First-principles data

| Compound | Space group | System | Functional | Computed VBM–CBM gap [eV] | observed |
|---|---|---|---|---|---|
| MoPt3 | Pmmm, no. 47 | - | LDA (VWN) | 0.00 | - |
| AuLaPbSeTe2 | Cmcm, no. 63 | on the lattice of PbLaAgSeTe2 | CAM-B3LYP | 3.83 | - |
| Mg4O5Zn | I4/mmm, no. 139 | at 3 GPa | DD-r²SCANH | 6.35 | - |
| In2N4ScY | I-4m2, no. 119 | +3% biaxial strain in the (001) plane | B1WC | 2.18 | - |
| BaI6K2Sr | R3, no. 146 | -0.5% biaxial strain in the (0001) plane | hybrid DFT (HSE06) | 5.12 | - |
| KN4NaTiW | I-4, no. 82 | - | hybrid DFT (HSE06) | 3.33 | - |
| As4GeHg2Si | I-4, no. 82 | - | hybrid DFT (HSE06) | 0.00 | - |
| KLi2NaTe2 | P4mm, no. 99 | - | hybrid DFT (HSE06) | 2.81 | - |
| D022 tantalum trialuminide | - | +2% biaxial strain in the (001) plane, other dimensions held | BEEF-vdW | 0.00 | unstrained TaAl3 (I4/mmm): band gap = 0 eV (metallic, no gap) |
| InRu3Zr2 | P4/mmm, no. 123 | - | TM | 0.00 | - |
| magnesium tungstate | C2/c, no. 15 | - | HSE12 | 5.81 | MgWO4 (wolframite, P2/c): band gap = 4.06 eV (direct, optical absorption) |
| HfMo3N4 | Pm-3m, no. 221 | on the lattice of HfTi3N4 | DFT (r2SCAN) | 0.00 | - |
| W2Au3Zn | P4/mmm | - | hybrid DFT (HSE06) | 0.00 | - |
| Ti2Cr | Cmcm | -1% biaxial strain in the (001) plane | DFT-PBEsol | 0.00 | - |
| Y3Rh2In | P4/mmm | - | hybrid DFT (HSE06) | 0.00 | - |
| Li2NaInCl6 | R3 | -2.4% biaxial strain in the (10-10) plane, other dimensions held | CAM-B3LYP | 8.18 | - |
| Ga3AlN2Sb2 | Cmm2 | - | revTPSS | 0.00 | - |
| O4Pb2Ti3Zr | Amm2, no. 38 | - | hybrid DFT (HSE06) | 0.00 | - |
| HfO4Zn2 | C2/m, no. 12 | +1% biaxial strain in the (010) plane, other dimensions held | r²SCAN+D3(BJ)-ATM | 3.27 | - |
| VTa2 | I4/mmm | - | hybrid DFT (HSE06) | 0.00 | - |
| Nb2TaTi | Fm-3m, no. 225 | - | DFT (r2SCAN) | 0.00 | - |
| Cl2HfI4Rb2 | C2/m, no. 12 | - | hybrid DFT (HSE06) | 3.37 | - |
| PtO | P42/mmc | - | hybrid DFT (HSE06) | 0.97 | PtO (phase not stated): band gap = 1.3 eV (anodic passive film on the metal) |
| hafnium oxide | Pca21, no. 29 | +3.6% shear strain between [100] and [010] | r²SCAN+rVV10 | 4.85 | HfO2 (phase not stated): band gap = 6.0 eV (gate oxide) |